r2SCAN+rVV10 shifted to the HSE06 gap gives C<sub>12</sub>H<sub>8</sub>F<sub>2</sub>N<sub>2</sub> in P2<sub>1</sub>/c a n<sub>b</sub>(589 nm) of 1.58, a n (λ = 589 nm, E at 35° to c) of 1.85 and a principal refractive index at 589 nm (29° from a) of 2.55.